According to DFT-r2SCAN, MgLaCuZn (1 1 0) [F$\bar{4}$3m] (7.3 Å slab) has a surface energy γ of 0.98 J m-2.

At the PET-OMat-S (machine-learned potential) level, Ni$_6$In$_2$C (1 1 1) [Fm$\bar{3}$m] (17.3 Å slab) shows a surface energy γ of 1.24 J m-2.